Computed values

LAK on r²SCAN geometries run on non-crystalline InGaZnO4 formed by cooling at 270 kelvin per picosecond, O atom (bonded to 1 Ga and 2 Zn; 2.58 Å from the defect) at interstitial H (charge -1; as H on metal; nearest metals Zn at 1.7 Å, In at 2.0 Å, Zn at 2.1 Å, Ga at 2.7 Å and Ga at 3.4 Å) (remark: such values missed their lab check; a learned potential made the glass; usually not the lowest form at this charge) finished: ¹⁷O quadrupolar coupling constant C_Q = 4.34 MHz